gaseous MoCpF⁺, quartet, cation of: (cyclopentadienyl)fluoromolybdenum by ωB97M-V//ωB97X-D3(BJ) (remark: the doublet is spin-contaminated, so the true gap may differ much) -> electronic energy of the doublet relative to the quartet 0.21 eV
gaseous Mo(OH)4⁻, quartet, anion of: tetrahydroxomolybdenum by PBE0-D3(BJ)//ωB97X-D3(BJ) (remark: a ground state's spin is unsure) -> electronic energy of the doublet relative to the quartet 0.24 eV